Calculated properties

We ran r2SCAN on tetragonal CaRu2GaP (I4mm, No. 107) and found that its per-atom electron population of the occupied P(3p) states is 3.5 and its occupied P 3p band center relative to the Fermi level is -4.61 eV. When monoclinic PdRh3Te8 (C2/m, No. 12) is calculated with r²SCAN+rVV10, the atomic volume is 24.2 Å^3/atom. When rhombohedral MgPd4Sn2 (R-3m, No. 166) is calculated with r2SCAN, the ħω_p (intraband, unscreened) is 6.55 eV, the lowest of the three principal unscreened plasma energies is 6.00 eV, the lowest plasmon excitation energy is 12.15 eV, the plasmonic quality factor −ε1/ε2 at 633 nm is 1.7, the solar absorptance of an opaque sample is 27 % and the luminous transmittance T_lum for a 10 nm thin film is 59 %. We ran r²SCAN+rVV10 on monoclinic NaPaI4 (C2/m, No. 12) and found that its electric field gradient Vzz at Na is 0.44 ×10²¹ V/m², its sodium electric field gradient (EFG) asymmetry parameter is 0.56, its magnitude of the Na quadrupole coupling constant is 1.12 MHz and its highest ν_NQR(Na) is 0.588 MHz. We ran r²SCAN+U on orthorhombic Mg14NiMnO16 (Pmmm, No. 47) and found that its mean atoms-in-molecules (AIM) charge on Mg is 1.74 e, its mean atoms-in-molecules (AIM) charge on Ni is 1.23 e, its mean atoms-in-molecules (AIM) charge on Mn is 1.47 e and its mean atoms-in-molecules (AIM) charge on O is -1.70 e. When trigonal RbSrIrCl6 (P312, No. 149) is calculated with r²SCAN+rVV10, the mean atoms-in-molecules (AIM) basin volume for Rb is 28.6 Å³, the mean atoms-in-molecules (AIM) basin volume for Sr is 19.1 Å³, the mean atoms-in-molecules (AIM) basin volume for Ir is 15.0 Å³ and the mean atoms-in-molecules (AIM) basin volume for Cl is 33.1 Å³. We ran r2SCAN on Hf3Cu4Sn2 (P-62m) and found that its total DOS at the Fermi energy calculated with SOC is 0.34 per eV per atom. When monoclinic Mn2V3Te8 (C2/m, No. 12) is calculated with r²SCAN+rVV10, the ρ × λ (worst axis) is 66.4 ×10⁻¹⁶ Ω m² and the spin polarisation of the current is 5 %. When monoclinic CaNbF6 (C2/m, No. 12) is calculated with r²SCAN shifted to the HSE06 gap, the calculated absorption threshold measured from the band-gap energy is 0.12 eV, the photon energy at which the direct absorption coefficient reaches 10 μm⁻¹ is 2.38 eV, the α_direct at λ = 589 nm is 0.00 per μm and the limiting efficiency of a 0.5-micrometre-thick solar cell based on the direct absorption spectrum is 3.0 %. When monoclinic ScCuZn3 (P21/m, No. 11) is calculated with r2SCAN, the hyperbolic bandwidth is 0.00 eV and the average interband ε₂ between 800 and 2500 nm is 48. We ran r²SCAN + SOC on monoclinic SrGaPaO5 (C2/c, No. 15) and found that its magnitude of the valence-band spin splitting is 0.00 meV, its coefficient α of the SOC-induced valence-band spin splitting is 0.00 eV Å, its conduction-electron spin splitting is 0.00 meV and its k-linear conduction-band spin-splitting coefficient is 0.00 eV Å. We ran r²SCAN+rVV10 on C18H26N4O10S2 (P-1) and found that its hole effective mass along the c axis is 4.2 m_0 and its mh* (9° from a) is 24 m_0. When rhombohedral BaRhZnIn (R3m, No. 160) is calculated with r2SCAN, the ΔHf is -0.42 eV atom⁻¹. We ran r²SCAN+rVV10 shifted to the HSE06 gap on rhombohedral PaHTeSe (R3m, No. 160) and found that its long-wavelength refractive index is 3.20, its high-frequency dielectric constant is 10.2, its refractive index at a wavelength of 589 nm is 4.42, its double refraction at long wavelengths is 0.249, its double refraction for 589 nm light is 0.529 and its photon energy at which the direct absorption coefficient reaches 1 μm⁻¹ is 2.06 eV. We ran r2SCAN on La3Mg3Pt2Au (P-62m) and found that its real part of the dielectric constant at a wavelength of 633 nm is -8.0 and its imaginary part of the relative permittivity at 633 nm is 18. When SrPaMoO6 (P-31c) is calculated with HSE06, the calculated minimum direct band gap is 1.53 eV. We ran r²SCAN+rVV10 on monoclinic ordered Sr0.5Ca2.5P2 (C2/m, No. 12) and found that its elastic constant C11 is 39.1 GPa, its elastic constant C12 is 45.5 GPa, its elastic constant C13 is 9.1 GPa, its elastic constant C22 is 97.3 GPa, its elastic constant C23 is 27.4 GPa and its elastic constant C33 is 122 GPa. We ran r²SCAN+U on triclinic MgMn5Ti(PO4)6 (P1, No. 1) and found that its per-atom electron population of the occupied Mn(3d) states is 5.1, its DOS-weighted average of E − E_VBM over occupied Mn 3d states is -3.06 eV, its per-atom electron population of the occupied Ti(3d) states is 1.9, its DOS-weighted average of E − E_VBM over occupied Ti 3d states is -4.98 eV, its per-atom electron population of the occupied P(3p) states is 1.0 and its DOS-weighted average of E − E_VBM over occupied P 3p states is -6.18 eV. When orthorhombic CaAl2S4 (calcium thioaluminate) (Fddd, No. 70) is calculated with r2SCAN, the elastic constant C44 is 14.0 GPa, the elastic constant C55 is 25.1 GPa and the elastic constant C66 is 32.2 GPa. We ran r2SCAN on trigonal Rb2TcF6 (P-3m1, No. 164) and found that its elastic constant C11 is 55.1 GPa, its elastic constant C12 is 21.2 GPa, its elastic constant C13 is 18.8 GPa, its elastic constant C33 is 42.2 GPa, its elastic constant C44 is 15.0 GPa and its elastic constant C14 is -2.8 GPa. When tetragonal Tl2CuSbS4 (I-4, No. 82) is calculated with r²SCAN+rVV10, the electron effective mass is 0.62 m_0. We ran r²SCAN+rVV10 shifted to the HSE06 gap on spinel magnesium indium selenide and found that its α_direct at λ = 589 nm is 0.28 per μm and its limiting efficiency of a 0.5-micrometre-thick solar cell based on the direct absorption spectrum is 15.2 %. When orthorhombic Rh5Sb (Cmmm, No. 65) is calculated with r2SCAN, the per-atom electron population of the occupied Rh(4d) states is 8.3, the occupied Rh 4d band center relative to the Fermi level is -2.79 eV, the per-atom electron population of the occupied Sb(5s) states is 1.5, the occupied Sb 5s band center relative to the Fermi level is -10.93 eV, the per-atom electron population of the occupied Sb(5p) states is 3.1 and the occupied Sb 5p band center relative to the Fermi level is -5.25 eV. We ran r2SCAN on hcp samarium (P63/mmc, No. 194) and found that its elastic constant C11 is 64.1 GPa, its elastic constant C12 is 19.3 GPa, its elastic constant C13 is 19.4 GPa, its elastic constant C33 is 69.4 GPa and its elastic constant C44 is 19.4 GPa. When orthorhombic InAm2SbO7 (Imma, No. 74) is calculated with r²SCAN shifted to the HSE06 gap, the calculated absorption threshold measured from the band-gap energy is 0.10 eV, the photon energy at which the direct absorption coefficient reaches 10 μm⁻¹ is 2.69 eV, the α_direct at λ = 589 nm is 0.00 per μm and the limiting efficiency of a 0.5-micrometre-thick solar cell based on the direct absorption spectrum is 16.3 %. When tetragonal Sr2Au4ZnSn3 (P-4m2, No. 115) is calculated with r2SCAN, the electric field gradient Vzz at Sr is 1.25 ×10²¹ V/m², the strontium electric field gradient (EFG) asymmetry parameter is 0.19, the magnitude of the Sr quadrupole coupling constant is 9.25 MHz, the highest ν_NQR(Sr) is 1.54 MHz, the electric field gradient Vzz at Zn is 1.15 ×10²¹ V/m² and the zinc electric field gradient (EFG) asymmetry parameter is 0.00. When KNa2NiO2 (P21/c) is calculated with r2SCAN, the mean atoms-in-molecules (AIM) charge on K is 0.75 e, the mean atoms-in-molecules (AIM) charge on Na is 0.85 e, the mean atoms-in-molecules (AIM) charge on Ni is 0.30 e and the mean atoms-in-molecules (AIM) charge on O is -1.37 e. When cubic TiNbV4 (F-43m, No. 216) is calculated with r2SCAN, the atomic volume is 14.9 Å^3/atom. When monoclinic MgNiP4O12 (C2/c, No. 15) is calculated with r²SCAN+U, the hole effective mass along the c axis is 3.0 m_0 and the hole effective mass along the b axis is 4.3 m_0. We ran r2SCAN on cubic Sc6Ru7Al16 (Fm-3m, No. 225) and found that its atomic volume is 16.1 Å^3/atom. When Ti4RhIr (C2/m) is calculated with r2SCAN, the bulk modulus B0 is 183 GPa. When C16H12ClFN2 (P-1) is calculated with r²SCAN + SOC, the magnitude of the valence-band spin splitting is 0.00 meV, the coefficient α of the SOC-induced valence-band spin splitting is 0.00 eV Å, the conduction-electron spin splitting is 0.00 meV and the k-linear conduction-band spin-splitting coefficient is 0.00 eV Å.